MACE-MPA-0 (machine-learned potential) run on CdGaAsO (space group R3m) finished: shear modulus (Hill average) = 15.36 GPa, Young's modulus (Hill average) = 42.94 GPa, elastic constant C11 = 92.97 GPa, elastic constant C12 = 52.84 GPa, elastic constant C13 = 53.72 GPa, elastic constant C33 = 131.6 GPa
WC run on ScGaAl₂N₄ (space group P4̄2m) finished: shear modulus (Hill average) = 75.97 GPa, Young's modulus (Hill average) = 200.3 GPa, elastic constant C11 = 239.9 GPa, elastic constant C12 = 151.8 GPa, elastic constant C13 = 155.8 GPa
EAM (force field) run on Ta₂PtAl₃ (space group R3̄m) (remark: doubtful: it relaxed to a cell whose proportions differ from the given one's by over 8%) finished: shear modulus (Hill average) = 32.46 GPa, Young's modulus (Hill average) = 90.03 GPa, elastic constant C11 = 174.1 GPa, elastic constant C12 = 115.3 GPa, elastic constant C13 = 108.1 GPa, elastic constant C33 = 182.6 GPa
SevenNet-l3i5 (machine-learned potential) run on Hf₂RuN₃ (space group I4/mmm) finished: shear modulus (Hill average) = 60.84 GPa, Young's modulus (Hill average) = 171.3 GPa, elastic constant C11 = 443.7 GPa, elastic constant C12 = 238.0 GPa, elastic constant C13 = 250.9 GPa, elastic constant C33 = 415.1 GPa
MACE-MPA-0 (machine-learned potential) run on LaTaN₂O (space group Ima2) (remark: doubtful: the cell is unstable against strain in DFT) finished: shear modulus (Hill average) = 100.3 GPa, Young's modulus (Hill average) = 255.9 GPa, Poisson's ratio (Hill average) = 0.276, longitudinal speed of sound in a polycrystal = 6.006 km/s, transverse speed of sound in a polycrystal = 3.340 km/s, elastic Debye temperature = 465.7 K
DFT (PBEsol) run on LuWN₃ (space group Ama2) finished: shear modulus (Hill average) = 67.69 GPa, Young's modulus (Hill average) = 174.1 GPa, Poisson's ratio (Hill average) = 0.286, longitudinal speed of sound in a polycrystal = 4.873 km/s, transverse speed of sound in a polycrystal = 2.667 km/s
r2SCAN meta-GGA run on Cu₃Co₄Ge₂ (space group P3̄m1) (remark: doubtful) finished: shear modulus (Hill average) = 66.25 GPa, Young's modulus (Hill average) = 176.4 GPa, elastic constant C11 = 310.9 GPa, elastic constant C12 = 134.7 GPa, elastic constant C13 = 92.71 GPa, elastic constant C33 = 308.3 GPa
PET-MAD-S 1.6 (machine-learned potential) run on YSc₅N₆ (space group P3̄m1) finished: shear modulus (Hill average) = 156.5 GPa, Young's modulus (Hill average) = 366.0 GPa, elastic constant C11 = 388.8 GPa, elastic constant C12 = 82.54 GPa, elastic constant C13 = 77.53 GPa, elastic constant C33 = 406.3 GPa